Computed values

Task: estimate the DFT-PBEsol result for ZnRuAs in P4/nmm.
Answer: density of states within about 0.2 eV of the Fermi energy 0.448 states/eV per atom, Hill shear modulus 61.65 GPa, Young's modulus (Voigt–Reuss–Hill average) 161.8 GPa, stiffness matrix element C11 238.5 GPa, stiffness matrix element C12 96.97 GPa and stiffness matrix element C13 90.76 GPa

Task: estimate the DFT-r2SCAN result for Fe3Al in Fm-3m (+3.6% biaxial strain in the (111) plane, other dimensions held).
Answer: density of states within about 0.2 eV of the Fermi energy 0.792 states/eV per atom, mean Fermi speed 3.285 10⁵ m/s, spin polarisation in the vicinity of the Fermi level -58.93 %, maximum local spin moment 2.786 Bohr magnetons, E_strained − E_unstrained 30.11 meV atom⁻¹ and average of the two in-plane principal stresses (tension taken as positive) 10.46 GPa
Experimentally, unstrained Fe3Al (D03, Fm-3m) has an ordered moment of 1.46 μB (for Fe, Fe1 site).